Simulation summary

| Formula | Symmetry | Theory | Result |
|---|---|---|---|
| Ra$_3$CoScO$_6$ | Cmcm, No. 63 | r2SCAN | ΔH$_f$ -2.60 eV per atom |
| Au/Pd(111) with an interlayer of Ag and +1.5% strain on the slab | - | RPBE | ε$_d$ -3.51 eV; lowest exchange energy E$_{ex}$ with the second layer 0.05 eV; U$_{diss}$ 1.56 V |